{"formula": "trigonal Pt2Al3", "sg": "P-3m1, trigonal", "case": "free-standing [2-1-10] nanowire (d = 0.76 nm), 12 atoms per repeat, as Al7Pt5", "xc": "r2SCAN", "average change in bond distances from the unrelaxed bulk cut to the optimized geometry [%]": -1.6, "largest center-to-center distance between atoms across the nanowire [Å]": 7.2}
{"formula": "HfSi2", "sg": "Cmcm", "case": "free-standing 0.58 nm diameter [100] nanowire, 6 atoms per repeat, as Hf2Si4", "xc": "r2SCAN", "remark": "magnetic here, unlike the bulk, perhaps spuriously", "average change in bond distances from the unrelaxed bulk cut to the optimized geometry [%]": -4.9, "largest center-to-center distance between atoms across the nanowire [Å]": 3.9}
{"formula": "cubic OsAl", "sg": "Pm-3m, cubic", "case": "free-standing [111] nanowire (d = 0.81 nm), 20 atoms per repeat, as Al10Os10", "xc": "r2SCAN", "remark": "partly reconstructed from the ideal cut; magnetic here, unlike the bulk, perhaps spuriously", "average change in bond distances from the unrelaxed bulk cut to the optimized geometry [%]": 0.2, "largest center-to-center distance between atoms across the nanowire [Å]": 7.4}
{"formula": "hexagonal rhenium (Re)", "sg": "P63/mmc, hexagonal", "case": "free-standing [2-1-10] nanowire (d = 0.97 nm), 14 atoms per repeat", "xc": "r2SCAN", "average change in bond distances from the unrelaxed bulk cut to the optimized geometry [%]": -2.3, "largest center-to-center distance between atoms across the nanowire [Å]": 8.8}
{"formula": "hexagonal Al3Ir", "sg": "P63/mmc, hexagonal", "case": "free-standing [2-1-10] nanowire (d = 0.6 nm), 8 atoms per repeat, as Al6Ir2", "xc": "r2SCAN", "average change in bond distances from the unrelaxed bulk cut to the optimized geometry [%]": -1.4, "largest center-to-center distance between atoms across the nanowire [Å]": 4.8}
{"formula": "tetragonal ditungsten nitride (W2N)", "sg": "I41/amd, tetragonal", "case": "free-standing [110] nanowire (d = 0.78 nm), 24 atoms per repeat, as W16N8", "xc": "r2SCAN", "remark": "partly reconstructed from the ideal cut; magnetic here, unlike the bulk, perhaps spuriously", "average change in bond distances from the unrelaxed bulk cut to the optimized geometry [%]": 1.5, "largest center-to-center distance between atoms across the nanowire [Å]": 7.3}
{"formula": "TiSi", "sg": "Pnma", "case": "free-standing 1.02 nm diameter [010] nanowire, 20 atoms per repeat, as Ti10Si10", "xc": "r2SCAN", "remark": "magnetic here, unlike the bulk, perhaps spuriously", "average change in bond distances from the unrelaxed bulk cut to the optimized geometry [%]": -0.4, "largest center-to-center distance between atoms across the nanowire [Å]": 9.1}
{"formula": "hexagonal titanium (Ti)", "sg": "P63/mmc, hexagonal", "case": "free-standing [10-10] nanowire (d = 0.78 nm), 14 atoms per repeat", "xc": "r2SCAN", "remark": "partly reconstructed from the ideal cut; magnetic here, unlike the bulk, perhaps spuriously", "average change in bond distances from the unrelaxed bulk cut to the optimized geometry [%]": 1.1, "largest center-to-center distance between atoms across the nanowire [Å]": 5.3}